Simulation summary

* O₆RhSr₂Zn (space group P2₁/c, No. 14): r²SCAN mean force-constant self-term for Sr 98 N/m, mean force-constant self-term for Zn 129 N/m, mean force-constant self-term for Rh 557 N/m, mean force-constant self-term for O 156 N/m